Computed values

F/Mo(110) at a coverage of 1.2 atoms/nm², recoil ejection of F from the surface, kick along the outward normal to the F atom, which has 3 F-Mo bonds to the surface and is outermost, 0.84 nm² cell at 0 K, one trajectory after a recoil of 5.442 eV by r2SCAN molecular dynamics (remark: the fragment may still share charge with the slab where its flight was stopped) → elevation of F relative to its starting height at an elapsed time of 7.44 fs 0.54 Å, elevation of F relative to its starting height at an elapsed time of 15.84 fs 1.07 Å, elevation of F relative to its starting height at an elapsed time of 24.03 fs 1.51 Å, elevation of F relative to its starting height at an elapsed time of 35.73 fs 2.04 Å, elevation of F relative to its starting height at an elapsed time of 49.63 fs 2.57 Å, elevation of F relative to its starting height at an elapsed time of 62.33 fs 3.02 Å